Simulation summary

We ran HSE06 hybrid DFT on Cd on Ga's site next to interstitial Ga in wurtzite GaN (P63mc) (charge +1, spin 1/2, about Cs symmetry, nucleus: Ga with 3 N at 1.93 to 2.02 Å, 1 Cd at 2.43 Å and 5 Ga at 2.46 to 2.60 Å, part of the defect and with the most spin) (remark: this charge is never the stable one; the isotropic part lacks core polarization) and found that its isotropic ⁶⁹Ga hyperfine coupling a is 4251 MHz and its axial ⁶⁹Ga hyperfine coupling b (A∥ = a + 2b) is 63.7 MHz. When the (Fe_Ga + Mg_Ga) complex in β-Ga2O3 (charge 0, spin 2, on the Ga site with 6 O at a mean 2.00 Å and the Ga site with 6 O at a mean 2.00 Å, about C1 symmetry, nucleus: Ga with 4 O at 1.82 to 1.88 Å, 3.33 Å from the atom with the most spin) is calculated with PBEsol on HSE06 geometries (remark: the isotropic part lacks core polarization), the isotropic ⁶⁹Ga hyperfine coupling a is 9.79 MHz and the axial ⁶⁹Ga hyperfine coupling b (A∥ = a + 2b) is 1.39 MHz. We ran r2SCAN on HSE06 geometries on the (N_As + Sn_Ga) complex in AsGa (charge 0, spin 1/2, about C3v symmetry, nucleus: Ga with 4 As at 2.45 to 2.47 Å, 5.95 Å from the atom with the most spin, mean of 3 alike) (remark: a mean over unlike nuclei or directions; the isotropic part lacks core polarization; in a test radical the isotropic part was over 25% off the all-electron value) and found that its isotropic ⁶⁹Ga hyperfine coupling a is 37.9 MHz and its axial ⁶⁹Ga hyperfine coupling b (A∥ = a + 2b) is 1.19 MHz.